Q: What does phonons alone in r²SCAN, at 300 K give for dicopper antimonide (#129)?
A: The r2SCAN electron mean free path at 300 K is 12.8 nm.

Task: estimate the phonons alone in r²SCAN, at 300 K result for SrAu2Si2 (I4/mmm).
Answer: r2SCAN electron mean free path at 300 K 9.0 nm

Q: What does phonons alone in r²SCAN, at 300 K give for Rh₂SbTe₂ (#194)?
A: The r2SCAN electron mean free path at 300 K is 5.4 nm.

Q: What does phonons alone in r²SCAN, at 300 K give for TlCa₂N (#63)?
A: The r2SCAN electron mean free path at 300 K is 3.3 nm.

Task: estimate the phonons alone in r²SCAN, at 300 K result for ZnPtSc (#63).
Answer: r2SCAN electron mean free path at 300 K 9.8 nm

Q: What does phonons alone in r²SCAN, at 300 K give for CdPtSr (#189)?
A: The r2SCAN electron mean free path at 300 K is 17.3 nm.

Q: What does phonons alone in r²SCAN, at 300 K give for Al₂NbB₆ (#191)?
A: The r2SCAN electron mean free path at 300 K is 21.9 nm.

Task: estimate the phonons alone in r²SCAN, at 300 K result for ZnCaSi (#187).
Answer: r2SCAN electron mean free path at 300 K 7.0 nm

Task: estimate the phonons alone in r²SCAN, at 300 K result for PtMgH (#123).
Answer: r2SCAN electron mean free path at 300 K 21.1 nm

Task: estimate the phonons alone in r²SCAN, at 300 K result for CsCl-type cobalt aluminide.
Answer: r2SCAN electron mean free path at 300 K 85.2 nm

Q: What does phonons alone in r²SCAN, at 300 K give for CuSiP₂ (#122)?
A: The r2SCAN electron mean free path at 300 K is 4.3 nm.

Task: estimate the phonons alone in r²SCAN, at 300 K result for MgPtSn (F-43m).
Answer: r2SCAN electron mean free path at 300 K 14.2 nm